{"compound": "Na2Fe2OTe2", "space_group": "I4/mmm", "system": "lattice parameters set to Na2Fe2OSe2 values", "method": "PBEsol", "electronic density of states near the Fermi level (within about 0.2 eV) [states/eV per atom]": 0.755, "spin polarisation near the Fermi level [%]": -11.36, "largest local magnetic moment (spin contribution) [μ_B]": 2.580}
{"compound": "CdHg5S4Te2", "space_group": "P3m1", "system": "+3% strain applied along the [11-20] axis", "method": "Stillinger-Weber (force field)", "cell volume per atom [Å³ per atom]": 27.8}